{"formula": "ordered Hf₀.₅Zr₀.₅O₂", "sg": "Pc, #7", "case": "defect pair of substitutional Si on the Hf site and substitutional Mg on the Hf site, polar orthorhombic phase, Hf and Zr in alternate (001) planes, charge -2, atom: Mg with 7 O at 2.03 to 2.46 Å, part of the defect", "xc": "r2SCAN", "Mg Bader charge q (ground state) [e]": 1.71}
{"formula": "AlFI₂ surface species on a Ni₂Al₃(10-11) slab with aluminum termination", "xc": "optB88-vdW//rev-vdW-DF2", "remark": "the same calculation in rev-vdW-DF2 missed its lab check", "surface binding energy of the adsorbate, Eb (negative if bound) [eV]": -2.87, "reaction energy to form it from solid aluminum and gaseous HF, HI and H₂ [eV]": -6.18}
{"formula": "interstitial H in amorphous In-Zn oxide (In:Zn = 2:1)", "case": "168-atom sample no. 1", "xc": "r2SCAN + transition-state theory", "remark": "a learned potential made the glass; the activation energy is too high, to judge by measurements", "Ea(D) of the defect (q = +1, 100–400 °C) [eV]": 1.03, "lg(D0 / cm² s⁻¹), charge state +1, Arrhenius fit over 100–400 °C": -1.9}
{"formula": "reaction MoHCp2* → MoH(Cp)* + (Cp)* on Si-terminated Mo5Si3(110)", "xc": "optB88-vdW//rev-vdW-DF2", "remark": "the same calculation in rev-vdW-DF2 missed its lab check; the barrier may be far too high, as the path may not begin at the reactant's lowest pose", "activation energy from the adsorbed reactant [eV]": 0.44}
{"formula": "amorphous gallium zinc oxide with an atomic Ga:Zn ratio of 5:1", "case": "O atom (bonded to 3 Ga; 3.47 Å from the defect) at interstitial H (charge -1; as a hydroxyl; nearest metals Ga at 2.4 Å, Ga at 2.5 Å, Ga at 2.6 Å, Ga at 2.6 Å and Ga at 2.9 Å)", "xc": "r2SCAN", "remark": "not checked against measurements; a learned potential made the glass; metals trap two of the electrons; includes a lasting rearrangement of the glass; without the cell's charged background, about 0.2 eV higher per unit of positive charge; with the core hole its sign may differ", "O 1s binding energy shift in the initial-state approximation, relative to the O mean in the pristine film [eV]": 0.23, "change in the atom's initial-state O 1s binding energy on introducing the defect [eV]": 0.01}
{"formula": "SiO₂ film on (11-20)-oriented 4H-SiC", "case": "O vacancy (charge 0; 3.9 Å into the amorphous SiO2 from the interface; nearest its centre are Si at 1.3 Å, Si at 1.4 Å and O at 2.2 Å) in a stack", "xc": "PBEsol on HSE06 geometries", "remark": "atoms' shifts narrowly missed their lab check; one small model of the interface", "Si 2p ΔBE due to the defect (initial state, single atom, r = 4.0 Å from the defect centre) [eV]": -0.05, "O 1s ΔBE due to the defect (initial state, single atom, r = 4.0 Å from the defect centre) [eV]": -0.02, "O 1s ΔBE due to the defect (initial state, single atom, r = 4.1 Å from the defect centre) [eV]": 0.06, "O 1s ΔBE due to the defect (initial state, single atom, r = 4.2 Å from the defect centre) [eV]": -0.03}
{"formula": "amorphous indium zinc oxide with an atomic In:Zn ratio of 1:5", "case": "Zn atom (with a share of the trapped electrons; neighbours O at 2.01, 2.01 and 2.04 Å; nearest metal Zn at 2.60 Å; 1.99 Å from the defect) at an O vacancy (charge 0; the missing O was bonded to 1 In and 3 Zn; nearest metals Zn at 1.7 Å, Zn at 1.9 Å, Zn at 2.0 Å, In at 2.6 Å and Zn at 3.1 Å)", "xc": "LAK ΔSCF on r2SCAN geometries", "remark": "not checked against measurements; a learned potential made the glass; it may ionize in a larger cell", "ΔBE(Zn 2p) relative to the Zn mean in the defect-free film [eV]": -0.51}
{"formula": "interstitial H in non-crystalline In-Ga oxide of metal ratio In:Ga = 1:2", "case": "sample #4, 180 atoms", "xc": "HISS + transition-state theory with r2SCAN prefactors", "remark": "a learned potential made the glass; the activation energy is too high, to judge by measurements", "lg(D0 / cm² s⁻¹), charge state +1, Arrhenius fit over 100–400 °C": -1.3}
{"formula": "Al₂O₃ on In₃GaZn₂O₈ (both amorphous)", "case": "O atom (bonded to 1 Ti at 1.74 Å, 1 Al at 1.97 Å and 1 In at 2.44 Å; bonded to the added Ti; 0.7 Å into the amorphous In3GaZn2O8 from the interface) at Ti on In's site with added H (charge +2; 1.9 Å into the amorphous In3GaZn2O8 from the interface) in a stack", "xc": "PBEsol ΔSCF on HSE06 geometries", "remark": "atoms' shifts narrowly missed their lab check; one small model of the interface", "XPS binding-energy shift of O 1s from the same atom's defect-free value [eV]": 0.84, "O 1s ΔBE, initial-state part (with defect minus without, same atom) [eV]": 1.06, "screening part of the defect-induced O 1s core-level shift (same atom, with vs. without the defect) [eV]": -0.22}
{"formula": "ditungsten nitride", "sg": "I4₁/amd, #141", "case": "diffusion of interstitial Ge", "xc": "r2SCAN", "QTAIM (Bader) net atomic charge of Ge at the saddle point [e]": -0.76, "μ(Ge) at the transition state [Bohr magnetons]": 0, "relaxation volume ΔV_rel at the transition state [Å^3]": 27.7, "minimum Ge-W distance at the transition state [angstrom]": 2.29, "minimum Ge-N distance at the transition state [angstrom]": 2.87}
{"formula": "product complex for the gas-phase ligand-exchange reaction BBr₃ + Al(C₂H₅)₃ → BBr₂CH₂CH₃ + Al(C₂H₅)₂Br", "case": "total electron spin 0", "xc": "r2SCAN-D4//ωB97X-D3(BJ)", "remark": "not checked against measurements", "enthalpy relative to the separated reactants at 298 K [kJ mol⁻¹]": -185.7}
{"formula": "pristine copper (111) substrate", "case": "N atom (bonded to 2 C and Sb, and to Cu of the surface; one of 2 alike) of intact adsorbed Sb(NMe2)3, θ = 1.14 nm⁻²", "xc": "PBEsol ΔSCF on r2SCAN+rVV10 geometries", "remark": "its lab check passed, but had no case like this", "BE(N 1s) relative to the Fermi edge with single-line experimental calibration [eV]": 397.65}